DFT results

Formula, Symmetry, System, Theory, Remark, Isotropic ⁶⁹Ga hyperfine coupling a [MHz], Axial ⁶⁹Ga hyperfine coupling b (A∥ = a + 2b) [MHz]
wurtzite GaN, P63mc, "F on N's site next to Fe on Ga's site, charge +2, spin 5/2, about Cs symmetry, nucleus: Ga with 4 N at 1.94 to 1.95 Å, 3.23 Å from the atom with the most spin", hybrid DFT (HSE06), the isotropic part lacks core polarization, 7.10, 1.51